Task: estimate the revTPSS result for Fe2AlSe2 (space group I4/mmm).
Answer: DOS within ~0.2 eV of E_F 0.355 states/eV per atom, spin polarization near the Fermi level 30.91 % and maximum site-projected spin moment 2.681 Bohr magnetons

Task: estimate the LDA result for BiZnV (space group I4/mmm) (remark: doubtful: the average over energy may be far from the value at the Fermi level itself, and can even change the other way).
Answer: DOS within ~0.2 eV of E_F 0.737 states/eV per atom